Simulation summary

Q: What does PBE+D3(BJ) give for Bi at the Mo position (next to 6 Se) in ordered MoS0.5Se1.5 (space group P3m1) (substitution level 1/8)?
A: The substitution energy is 5.48 eV.

Q: What does AM05 give for a (001)-oriented surface of δ-HfN (6.8 Å thin film)?
A: The density of states within about 0.2 eV of the Fermi level is 0.251 states/eV per atom.

Q: What does MACE-MPA-0 (machine-learned potential) give for a (001)-oriented surface of CuNi2Co2 (space group Immm) (18.6 Å thin film)?
A: The surface energy is 2.75 J/m2.

Task: estimate the r²SCAN result for V substituting for Ti (site 1 of 2) in HfTi3O8 (space group C222) (1 in 9).
Answer: net spin moment of the cell 1 μB and largest spin moment on one atom 0.776 μB